DFT results

We ran r2SCAN+D3(BJ) on an isolated sheet of Ga4SeS3 and found that its conduction-band effective mass is 0.24 mₑ.
We ran DFT (PBE) on orthorhombic BiZnBa2Sb (Ima2) (+2.4% biaxial strain in the (100) plane) and found that its conduction-band effective mass is 0.63 mₑ.